r2SCAN run on (110) calcium iridate surface [Cmcm], 9.0 Å film (remark: doubtful) finished: net spin moment = 0.07 μB/atom